Crystal, Symmetry, Method, Result
LaVGe (lanthanum vanadium germanide), "P4/nmm, no. 129", r2SCAN, formation energy -0.6 eV per atom
Ba3Ag2Ga4 intermetallic, "C2/m, no. 12", r2SCAN, field gradient Vzz (Ag) 15.4 ×10²¹ V/m²; field gradient's asymmetry (Ag) 0.21
FeAl2, Fddd, r2SCAN, electron effective mass 0.69 electron masses
Ba2Ca2Rh, C2/m, r2SCAN+rVV10, volume 42 Å³ per atom